First-principles data

| compound | space group | case | theory | remark | result |
|---|---|---|---|---|---|
| monoclinic PdZrMoSe₆ | Cm | neutral Se vacancy (site 5 of 6), supercell size: 27 atoms, reference: pure elements | LDA | doubtful: it includes the strain energy of another functional's geometry | formation enthalpy 2.18 eV |
| TiTaV2Ge2 | P4mm | Sc substituting for Ta, 1 in 4 | MS-B86bl | - | density of states within about 0.4 eV of the Fermi energy 0.491 states/eV per atom |
| TaSiP | - | (100)-oriented film, thickness t ≈ 8 Å (ordered-cell indices), V substitution at the outermost Ta sites | PBEsol+SOC | - | work function 4.98 eV |
| half-Heusler TiPtGe | F4̄3m | Na atom occupying a Pt lattice site, on 1 of 8 sublattice sites | PBEsol+DMFT | - | largest local d moment surviving at long times in the paramagnet 0.265 Bohr magnetons; largest instantaneous d-shell magnetic moment 1.609 Bohr magnetons |